First-principles data

r2SCANh gives a neutral P vacancy in SrLaPSe (space group R3m) (28-atom cell) a largest local magnetic moment (spin contribution) of 0.061 Bohr magnetons. WC gives Cs4 Fe4 I15 Te1 (space group P1) (remark: not the ground state) a largest local magnetic moment (spin contribution) of 3.668 Bohr magnetons. DFT-PBEsol gives Gd1 Te6 Tl9 (space group I4/m) a largest local magnetic moment (spin contribution) of 6.923 Bohr magnetons. r2SCAN+rVV10 predicts that Cr1 Cs2 I6 Li1 (space group P$\bar{3}$m1) has a largest local magnetic moment (spin contribution) of 3.195 Bohr magnetons. DFT-PBEsol predicts that a neutral Ca vacancy (site 2 of 2) in Ca2 Mn1 Se4 Sn1 (space group P2/m) (32-atom cell) has a largest local magnetic moment (spin contribution) of 4.458 Bohr magnetons. hybrid DFT (HSE06) predicts that Ca1 Cl6 Rb1 V1 (space group P312) has a largest local magnetic moment (spin contribution) of 1.888 Bohr magnetons. DFT (r2SCAN) gives Bi2 Cl2 Mg1 Mn1 S4 (space group C2/m) (remark: not the ground state) a largest local magnetic moment (spin contribution) of 4.446 Bohr magnetons. DFT-PBEsol gives Cu1 F6 Si1 (space group P$\bar{1}$) a largest local magnetic moment (spin contribution) of 0.756 Bohr magnetons.